According to PBEsol, Sc2Co2MnFeGe4 [C222] (remark: not the ground state) has an energy of formation of -0.50 eV/atom.
According to HSE06+D3(BJ), monoclinic HfTi2S6 [C2/m] has an energy of formation of -1.67 eV/atom.
At the MACE-MPA-0 (machine-learned potential) level, tetragonal ordered Mg0.2Hg0.8O [I-4] shows an energy of formation of -0.81 eV/atom.
According to LDA, tetragonal AgCu2SbTe4 [I-42m] (remark: doubtful: it includes the strain energy of another functional's geometry) has an energy of formation of 0.02 eV/atom.
According to LDA, tetragonal ordered In0.2Ga0.4Al0.4P [I-4m2] (remark: doubtful: it includes the strain energy of another functional's geometry) has an energy of formation of -0.43 eV/atom.
According to PET-OMat-S (machine-learned potential), orthorhombic BaSrZnP2 [Cmc21] has an energy of formation of -0.93 eV/atom.
At the PBEsol level, orthorhombic BaAg2ZnSn [Imm2] shows an energy of formation of -0.31 eV/atom.
At the r2SCAN level, triclinic GaPOSeS2 [P1] shows an energy of formation of -0.87 eV/atom.
According to r2SCAN+D3(BJ)-ATM, monoclinic Na2LiVS2Se2 [P2] has an energy of formation of -1.13 eV/atom.
At the SG4 level, tetragonal CuScSe2 [I-42d] shows an energy of formation of -0.89 eV/atom.
At the PBEsol level, orthorhombic ordered In0.75Al0.25P0.5As0.5 [Pmm2] shows an energy of formation of -0.26 eV/atom.
According to PBEsol, tetragonal CsSrAs [P4/nmm] has an energy of formation of -0.81 eV/atom.
At the WC level, rhombohedral Li4HgSb2 [R-3m] (remark: doubtful: it includes the strain energy of another functional's geometry) shows an energy of formation of -0.43 eV/atom.
According to PBEsol, orthorhombic ordered YHf0.5Ti1.5Ir2 [C222] has an energy of formation of -0.76 eV/atom.
According to r2SCAN+SOC, InAl2PAs2 [Immm] has an energy of formation of -0.22 eV/atom.
According to r2SCAN, rhombohedral Y3InS6 [R3] has an energy of formation of -1.99 eV/atom.